First-principles data

TiTeSe₂O₈ (Ibca) by HSE06, on the structure from r2SCAN+rVV10 -> electronic contribution to the relative permittivity at the HSE06 level 4.66